First-principles data

Calculations on CaPb2Br6 (R-3m) with r2SCAN+rVV10 shifted to the HSE06 gap yield a direct optical absorption onset E_onset at 1 μm⁻¹ of 3.86 eV, a computed blueshift of the absorption onset from the bandgap of 0.34 eV, a direct optical absorption onset E_onset at 10 μm⁻¹ of 4.32 eV, an α_direct at λ = 589 nm of 0.00 per μm and a maximum theoretical PV efficiency for a 0.5-micrometer-thick absorber (direct absorption only) of 0.6 %.

Calculations on CsSr2Cl5 (Immm) with r2SCAN+rVV10 shifted to the HSE06 gap yield a direct optical absorption onset E_onset at 1 μm⁻¹ of 6.59 eV, a computed blueshift of the absorption onset from the bandgap of 0.39 eV, a direct optical absorption onset E_onset at 10 μm⁻¹ of 7.54 eV, an α_direct at λ = 589 nm of 0.00 per μm and a maximum theoretical PV efficiency for a 0.5-micrometer-thick absorber (direct absorption only) of 0.0 %.

Calculations on Rb3TlMn2Br8 (P-3m1) with r2SCAN+U+rVV10 shifted to the HSE06 gap yield a direct optical absorption onset E_onset at 1 μm⁻¹ of 4.49 eV, a computed blueshift of the absorption onset from the bandgap of 0.05 eV, a direct optical absorption onset E_onset at 10 μm⁻¹ of 4.51 eV, an α_direct at λ = 589 nm of 0.00 per μm and a maximum theoretical PV efficiency for a 0.5-micrometer-thick absorber (direct absorption only) of 0.0 %.

With r2SCAN shifted to the HSE06 gap, we obtain for Na2NbO3F (P4/nmm) a direct optical absorption onset E_onset at 1 μm⁻¹ of 4.10 eV, a computed blueshift of the absorption onset from the bandgap of 0.88 eV, a direct optical absorption onset E_onset at 10 μm⁻¹ of 5.13 eV, an α_direct at λ = 589 nm of 0.00 per μm and a maximum theoretical PV efficiency for a 0.5-micrometer-thick absorber (direct absorption only) of 0.0 %.

With r2SCAN shifted to the HSE06 gap, we obtain for ZnTaNbO6 (P-31c) a direct optical absorption onset E_onset at 1 μm⁻¹ of 4.85 eV, a computed blueshift of the absorption onset from the bandgap of 0.37 eV, a direct optical absorption onset E_onset at 10 μm⁻¹ of 5.08 eV, an α_direct at λ = 589 nm of 0.00 per μm and a maximum theoretical PV efficiency for a 0.5-micrometer-thick absorber (direct absorption only) of 0.0 %.

Calculations on Dy(HCO2)3 (R3m) with r2SCAN shifted to the HSE06 gap (remark: 4f levels left out) yield a direct optical absorption onset E_onset at 1 μm⁻¹ of 6.11 eV, a computed blueshift of the absorption onset from the bandgap of 0.24 eV, a direct optical absorption onset E_onset at 10 μm⁻¹ of 7.00 eV, an α_direct at λ = 589 nm of 0.00 per μm and a maximum theoretical PV efficiency for a 0.5-micrometer-thick absorber (direct absorption only) of 0.0 %.

Calculations on La2MgO2Se2 (P-4m2) with r2SCAN shifted to the HSE06 gap yield a direct optical absorption onset E_onset at 1 μm⁻¹ of 4.15 eV, a computed blueshift of the absorption onset from the bandgap of 0.50 eV, a direct optical absorption onset E_onset at 10 μm⁻¹ of 4.38 eV, an α_direct at λ = 589 nm of 0.00 per μm and a maximum theoretical PV efficiency for a 0.5-micrometer-thick absorber (direct absorption only) of 0.1 %.

Calculations on CuNpO2(TeO3)2 (P-1) with r2SCAN+rVV10 shifted to the HSE06 gap yield a direct optical absorption onset E_onset at 1 μm⁻¹ of 3.11 eV, a computed blueshift of the absorption onset from the bandgap of 0.27 eV, a direct optical absorption onset E_onset at 10 μm⁻¹ of 3.62 eV, an α_direct at λ = 589 nm of 0.00 per μm and a maximum theoretical PV efficiency for a 0.5-micrometer-thick absorber (direct absorption only) of 3.2 %.

Calculations on Pb6O4(BO3)(NO3) (Pmmn) with r2SCAN+rVV10 shifted to the HSE06 gap yield a direct optical absorption onset E_onset at 1 μm⁻¹ of 4.00 eV, a computed blueshift of the absorption onset from the bandgap of 0.82 eV, a direct optical absorption onset E_onset at 10 μm⁻¹ of 4.49 eV, an α_direct at λ = 589 nm of 0.00 per μm and a maximum theoretical PV efficiency for a 0.5-micrometer-thick absorber (direct absorption only) of 0.4 %.

With r2SCAN shifted to the HSE06 gap, we obtain for YbNbO4 (C2/c) a direct optical absorption onset E_onset at 1 μm⁻¹ of 4.60 eV, a computed blueshift of the absorption onset from the bandgap of 0.06 eV, a direct optical absorption onset E_onset at 10 μm⁻¹ of 4.68 eV, an α_direct at λ = 589 nm of 0.00 per μm and a maximum theoretical PV efficiency for a 0.5-micrometer-thick absorber (direct absorption only) of 0.0 %.

With r2SCAN shifted to the HSE06 gap, we obtain for Np(SO4)2 (C2/m) a direct optical absorption onset E_onset at 1 μm⁻¹ of 3.75 eV, a computed blueshift of the absorption onset from the bandgap of 0.40 eV, a direct optical absorption onset E_onset at 10 μm⁻¹ of 4.38 eV, an α_direct at λ = 589 nm of 0.00 per μm and a maximum theoretical PV efficiency for a 0.5-micrometer-thick absorber (direct absorption only) of 0.7 %.

With r2SCAN+rVV10 shifted to the HSE06 gap, we obtain for (H3O)2GeF6·2H2O (P2_1/c) a direct optical absorption onset E_onset at 1 μm⁻¹ of 8.55 eV, a computed blueshift of the absorption onset from the bandgap of 0.65 eV, a direct optical absorption onset E_onset at 10 μm⁻¹ of 9.38 eV, an α_direct at λ = 589 nm of 0.00 per μm and a maximum theoretical PV efficiency for a 0.5-micrometer-thick absorber (direct absorption only) of 0.0 %.

Calculations on LaMgFeSnO6 (Pc) with r2SCAN+U shifted to the HSE06 gap yield a direct optical absorption onset E_onset at 1 μm⁻¹ of 3.83 eV, a computed blueshift of the absorption onset from the bandgap of 0.07 eV, a direct optical absorption onset E_onset at 10 μm⁻¹ of 4.43 eV, an α_direct at λ = 589 nm of 0.00 per μm and a maximum theoretical PV efficiency for a 0.5-micrometer-thick absorber (direct absorption only) of 0.2 %.

Calculations on Ba2CaMnV2F14 (C2/c) with r2SCAN+U shifted to the HSE06 gap yield a direct optical absorption onset E_onset at 1 μm⁻¹ of 3.79 eV, a computed blueshift of the absorption onset from the bandgap of 0.19 eV, a direct optical absorption onset E_onset at 10 μm⁻¹ of 4.52 eV, an α_direct at λ = 589 nm of 0.00 per μm and a maximum theoretical PV efficiency for a 0.5-micrometer-thick absorber (direct absorption only) of 0.2 %.

With r2SCAN shifted to the HSE06 gap with spin–orbit coupling, we obtain for Ba3PbCl4F4 (P4mm) a direct optical absorption onset E_onset at 1 μm⁻¹ of 4.90 eV, a computed blueshift of the absorption onset from the bandgap of 0.00 eV, a direct optical absorption onset E_onset at 10 μm⁻¹ of 4.99 eV, an α_direct at λ = 589 nm of 0.00 per μm and a maximum theoretical PV efficiency for a 0.5-micrometer-thick absorber (direct absorption only) of 0.0 %.

Calculations on BaTe2O6 (Cmcm) with r2SCAN shifted to the HSE06 gap yield a direct optical absorption onset E_onset at 1 μm⁻¹ of 4.17 eV, a computed blueshift of the absorption onset from the bandgap of 0.84 eV, a direct optical absorption onset E_onset at 10 μm⁻¹ of 4.22 eV, an α_direct at λ = 589 nm of 0.00 per μm and a maximum theoretical PV efficiency for a 0.5-micrometer-thick absorber (direct absorption only) of 0.0 %.